Simulation summary

compound, space group, system, method, remark, result, observed
strontium silver sulfide SrAg2S2, #164, -, MS0, -, mh* (harmonic average over directions) 0.470 m_0, -
SiC, #156, -2% uniaxial strain along [1-100], DFT-r2SCAN, -, mh* (harmonic average over directions) 0.603 m_0; median energy of optical transitions 8.089 eV; total energy per atom referenced to zero strain 6.624 meV atom⁻¹; axial stress under uniaxial loading (tensile positive) -10.23 GPa, "unstrained SiC (4H, P63mc): hole mass = 1 m_e (300 K)"
BaSrAu2O8, P1, -, DFT-PBEsol, doubtful, mh* (harmonic average over directions) 2.170 m_0, -
Cs2Rb2HgSb2, R-3m, "+2% biaxial strain in the (0001) plane, other dimensions held", DFT-PBEsol, -, mh* (harmonic average over directions) 1.145 m_0; total energy per atom referenced to zero strain 2.971 meV atom⁻¹; avg. in-plane stress (+ = tension) 0.463 GPa, -
sodium bromide NaBr, #194, at 3 GPa, DFT-PBEsol, -, mh* (harmonic average over directions) 0.918 m_0, -
lithium scandium bismuth oxide LiSc2BiO6, #146, -1.5% biaxial strain in the (0001) plane, DFT-PBEsol, doubtful, mh* (harmonic average over directions) 1.849 m_0, -
C5H4Br2OS2, #15, at 3 GPa, rVV10, -, mh* (harmonic average over directions) 0.750 m_0, -
C9H9NO2, P-1, -, r2SCAN+D3(BJ), doubtful, mh* (harmonic average over directions) 9.002 m_0, -
LiIn3P2Te2, #115, -, DFT (LDA), -, mh* (harmonic average over directions) 0.222 m_0; shear modulus (VRH average) 16.40 GPa; E_VRH 43.85 GPa; single-crystal elastic constant C11 86.45 GPa; single-crystal elastic constant C12 21.22 GPa, -
InAl4As4Sb, #160, "+1% biaxial strain in the (0001) plane, other dimensions held", DFT-PBEsol, -, mh* (harmonic average over directions) 0.201 m_0; total energy per atom referenced to zero strain 2.341 meV atom⁻¹; avg. in-plane stress (+ = tension) 1.482 GPa, -
C6H6N2OTe2, #4, -, DFT (LDA), -, mh* (harmonic average over directions) 1.748 m_0, -
hexagonal ZnTe, #186, "-2.4% biaxial strain in the (10-10) plane, other dimensions held", DFT-PBEsol, -, mh* (harmonic average over directions) 0.249 m_0; total energy per atom referenced to zero strain 13.34 meV atom⁻¹; avg. in-plane stress (+ = tension) -3.212 GPa, "unstrained ZnTe (zincblende, F-43m): hole mass = 0.68 m_e (300 K)"